Compound & Symmetry & Functional & Mean atomic volume [A^3/atom] \\
\hline
VMoP$_{2}$ & P-3m1 & MS1 & 14 \\